Computed values

Crystal & Space group & Case & Theory & Remark & Result \\
\hline
monoclinic HfTa2C3 & C2/m & -1.5% uniaxial deformation along [010] & PET-OMat-S (machine-learned potential) & - & strain energy per atom 3.614 meV/atom; axial stress under uniaxial loading (tensile positive) -6.737 GPa \\
orthorhombic ordered Zr0.5Ti0.5O2 & P21212 & -0.5% isotropic strain within the (010) plane & DFT-PBE & - & strain energy per atom 0.659 meV/atom; ⟨σ_∥⟩ (tension positive) -1.573 GPa \\
trigonal HfZrTi2W8 & P3m1 & +2.4% isotropic strain within the (0001) plane & PET-MAD-S 1.6 (machine-learned potential) & - & strain energy per atom 21.54 meV/atom; ⟨σ_∥⟩ (tension positive) 7.961 GPa \\
monoclinic ordered Ta0.25Nb0.75S2 & P2/m & -0.75% isotropic strain within the (001) plane & MACE-MPA-0 (machine-learned potential) & doubtful: it relaxed to a cell whose proportions differ from the given one's by over 8% & strain energy per atom 0.828 meV/atom; ⟨σ_∥⟩ (tension positive) -0.860 GPa \\
orthorhombic Na2ZnSi2O6 & Fdd2 & +2.25% [010] uniaxial strain, lateral dimensions fixed & PET-OMat-S+D3(BJ) (machine-learned potential) & - & strain energy per atom 2.187 meV/atom; axial stress under uniaxial loading (tensile positive) 2.349 GPa \\
monoclinic Y6ScInN8 & C2/m & -1% isotropic strain within the (001) plane & PET-OMat-S (machine-learned potential) & - & strain energy per atom 3.119 meV/atom; ⟨σ_∥⟩ (tension positive) -3.589 GPa \\
monoclinic ordered TiSi0.75Ge0.25 & P2/m & (001)-plane biaxial strain: +1%, cell clamped out of plane & PET-OMat-S (machine-learned potential) & - & strain energy per atom 2.441 meV/atom; ⟨σ_∥⟩ (tension positive) 2.499 GPa \\
orthorhombic Rb2SnO2 & P212121 & (001)-plane biaxial strain: -1.5%, cell clamped out of plane & DFT-PBE & - & strain energy per atom 1.709 meV/atom; ⟨σ_∥⟩ (tension positive) -0.729 GPa \\
monoclinic InGaAlP3 & Cm & (100)-plane biaxial strain: +1.5%, cell clamped out of plane & PET-OMat-S (machine-learned potential) & - & strain energy per atom 5.411 meV/atom; ⟨σ_∥⟩ (tension positive) 2.481 GPa \\
Pt2GeSi & Pmc21 & -1% biaxial strain in the (001) plane & DFT-PBE & - & strain energy per atom 2.290 meV/atom; ⟨σ_∥⟩ (tension positive) -2.191 GPa \\
orthorhombic PdCuSn8 & C222 & +2.4% uniaxial deformation along [100] & DFT-PBE & doubtful & strain energy per atom 1.493 meV/atom \\
wurtzite beryllium oxide & - & +2% uniaxial deformation along [11-20] & Tersoff (force field) & - & strain energy per atom 4.008 meV/atom; axial stress under uniaxial loading (tensile positive) 8.624 GPa \\